[HSE06 on r2SCAN geometries] In2O3 in the amorphous phase, In atom (bonded to 6 O at 2.10 to 2.36 Å), defect-free quenched configuration #2 (remark: such values missed their lab check, which had only other elements; a learned potential made the glass): quadrupole coupling constant C_Q of ¹¹⁵In = -166 MHz
[r2SCAN+rVV10] SiF3 adsorbed on hydroxylated α-cristobalite SiO2(101) with 4.9 single Si–OH groups per nm², coverage 0.61 per nm², reacted: its Si on 1 O, H came loose from the slab, and in the surface 2 O-H bonds opened and 1 O-H bond formed (remark: this method missed its lab check; other products may be lower): adsorption energy of the reacted state relative to the gas-phase molecule (negative if exothermic) = -1.07 eV
[ωB97M(2)//PBE0-D3(BJ)] gas-phase reaction Ga(NEt2)3 + HF → GaF(NEt2)2 + HNEt2 (remark: not checked against measurements): reaction enthalpy change, ΔH_rxn (298 K) = -63.6 kJ/mol
[r2SCAN+rVV10] 180° domain wall on the (010) plane of Pca2_1 HfO2, with the tetragonal pattern reversed and the polar layers shifted by half a cell, at -3% biaxial strain across the polar axis (remark: not checked against measurements): theoretical energy band gap (of a single domain, on the supercell's k-mesh) = 4.90 eV, theoretical energy band gap (with the walls, on the supercell's k-mesh) = 4.23 eV, VBM shift relative to a single domain = 0.54 eV, ΔE_CBM (vs. single domain) = -0.13 eV
[LAK on r2SCAN geometries] amorphous InGaZnO4 (cooled at 3 K/ps), O atom (bonded to 2 In and 2 Zn; 3.62 Å from the defect) at an O vacancy holding one H (charge +1; as H on metal; the missing O was bonded to 2 Ga and 1 Zn; nearest metals Ga at 1.8 Å, Ga at 2.0 Å, Zn at 2.7 Å, Zn at 2.9 Å and Zn at 3.2 Å) (remark: such values missed their lab check; a learned potential made the glass): nuclear quadrupole coupling constant C_Q of ¹⁷O = -1.35 MHz
[B3LYP-D4/C-PCM with no outer waters] water-solvated [Si(OH)4] complex, four-coordinate tetrahedral, total spin 0: Si–O(hydroxide) bond distance = 1.635 Å
[r2SCAN-D4//PBE0-D3(BJ)] gaseous [MoMe5]2 (remark: a ground state's spin is unsure): singlet → triplet spin-state energy ΔE = 0.1 kJ/mol
[r2SCAN with semicore states] amorphous mixed oxide of indium, gallium and zinc in the atomic proportions 1:3:2, O atom (bonded to 1 Ga and 2 Zn at 1.80 to 2.00 Å), defect-free quenched configuration #4 (remark: such values missed their lab check; a learned potential made the glass): nuclear quadrupole coupling constant C_Q of ¹⁷O = 5.23 MHz
[r2SCAN] amorphous mixed oxide of indium, gallium and zinc in the atomic proportions 4:1:1, O atom (bonded to 3 In and 1 Zn; 3.77 Å from the defect) at interstitial H (charge -1; as a hydroxyl; nearest metals In at 2.3 Å, Zn at 2.4 Å, In at 2.5 Å, Zn at 2.5 Å and In at 2.7 Å) (remark: such values missed their lab check; a learned potential made the glass; it may ionize in a larger cell; metals trap two of the electrons, and in HSE06 such forms are almost never as stable as charge +1): nuclear quadrupole coupling constant C_Q of ¹⁷O = 1.59 MHz, electric-field-gradient (EFG) asymmetry η = 0.85
[ωB97M-V/SMD//B3LYP-D4] the aqueous reaction HF + GeH3(GeH3) → GeH3F + GeH4, undissociated molecules at 1 mol/L in pure water, no explicit solvent (remark: checked against only a few measurements; the continuum hydrates HF too weakly): free energy of reaction ΔGr (T = 25 °C) = -28.0 kJ/mol, change in electronic energy on reaction = -20.4 kJ/mol
[RPBE//rev-vdW-DF2] loss of one H atom from adsorbed CH3CH2CH2 to the Ir(211) surface, leaving CH3CHCH2* and H*: forward activation barrier from the adsorbed reactant = 0.32 eV
[r2SCAN-D4//ωB97X-D3(BJ)] gas-phase electron-impact dissociative ionization C2HF5 + e⁻ → F⁺ + CF3CHF + 2e⁻, parent molecule: pentafluoroethane: 0 K thermochemical limit for the reaction = 22.39 eV